Within GGA-PBE, orthorhombic CrTiHfN3 in #44 is found to have a lattice constant a of 3.072 Å, a lattice constant b of 4.366 Å and a lattice constant c of 9.132 Å.
Measurements on CdH2O2 (P-3m1) find a = 3.475, c = 4.67 Å. brucite-type CdH2O2 was studied in r2SCAN+rVV10, where its lattice constant a equals 3.511 Å and its lattice constant c equals 4.551 Å.